Calculated properties

Q: What does PBE give for KLaHf2O6 (Amm2) (remark: doubtful)?
A: The energy of formation is -3.31 eV per atom.